Simulation summary

Task: estimate the PET-OMat-S (machine-learned potential) result for Sn substituting for Al in TiCo2Al2 (space group I4/mmm) (1 in 10).
Answer: energy of substitution 0.9 eV

Q: What does MACE-MPA-0 (machine-learned potential) give for H substituting for O in Si2N2O (space group Cmc21) (1 in 12)?
A: The energy of substitution is 5.4 eV.

Task: estimate the HSE06+D3(BJ) result for a substitutional hafnium impurity at the tin site (Hf_Sn) in trigonal Se4 Sn1 Ti1 (space group P-3m1, no. 164) (1-in-8 replacement).
Answer: energy of substitution -2.7 eV

Task: estimate the HSE06 result for a substitutional lithium impurity at the cadmium site (Li_Cd) in NaCl-type cadmium selenide (1-in-16 replacement) (remark: doubtful: it includes the strain energy of another functional's geometry).
Answer: energy of substitution -0.1 eV

Q: What does r2SCAN give for a substitutional platinum impurity at the titanium site (Pt_Ti) (6-fold site) in ε-titanium monoxide (1-in-18 replacement)?
A: The energy of substitution is 6.6 eV.

Q: What does SevenNet-0 (machine-learned potential) give for a substitutional phosphorus impurity at the sulfur site (P_S) (next to 1 Ca and 3 Mo) in Chevrel phase CaMo6S8 (1-in-16 replacement)?
A: The energy of substitution is 1.0 eV.

Q: What does r2SCAN give for a substitutional zinc impurity at the silver site (Zn_Ag) in tetragonal Ag2 Mg1 S4 Sn1 (space group P-42m, no. 111) (1-in-8 replacement)?
A: The energy of substitution is -0.5 eV.

Task: estimate the HSE06+D3(BJ) result for a substitutional gold impurity at the tantalum site (Au_Ta) (site 1 of 2) in 4Hb-tantalum disulfide (1-in-12 replacement).
Answer: energy of substitution 5.3 eV

Task: estimate the MACE-MPA-0 (machine-learned potential) result for a substitutional platinum impurity at the molybdenum site (Pt_Mo) in monoclinic molybdenum monoboride (MoB) (space group C2/c, no. 15) (1-in-14 replacement).
Answer: energy of substitution 1.9 eV

Task: estimate the r2SCAN result for Sb substituting for S (next to 1 Be and 3 Zn) in BeCdZn2S4 (space group R3m) (1 in 16).
Answer: energy of substitution 3.8 eV

Task: estimate the HSE06 result for a substitutional phosphorus impurity at the tellurium site (P_Te) (next to 2 Cu) in monoclinic Cu1 Te2 Y1 (space group P2/m, no. 10) (1-in-16 replacement).
Answer: energy of substitution 1.1 eV

Q: What does r2SCAN give for Sn substituting for Si in LaScRhSi2 (space group I-4m2) (1 in 10)?
A: The energy of substitution is 0.6 eV.

Q: What does PBEsol give for Mn substituting for Co in SrIrCoSi2 (space group I-4m2) (1 in 5)?
A: The energy of substitution is 0.5 eV.

Q: What does HSE06 give for a substitutional selenium impurity at the arsenic site (Se_As) in rhombohedral As2 Be1 K4 (space group R-3m, no. 166) (1-in-8 replacement) (remark: doubtful: it includes the strain energy of another functional's geometry)?
A: The energy of substitution is -0.5 eV.

Q: What does r2SCAN+D3(BJ)-ATM give for a substitutional phosphorus impurity at the boron site (P_B) (site 1 of 5) in monoclinic magnesium heptaboride (MgB7) (space group C2/m, no. 12) (1-in-56 replacement)?
A: The energy of substitution is 3.5 eV.

Task: estimate the PBEsol result for a substitutional lead impurity at the antimony site (Pb_Sb) (4-fold site) in orthorhombic Ir1 La1 Pd1 Sb2 (space group Cmme, no. 67) (1-in-12 replacement).
Answer: energy of substitution 1.2 eV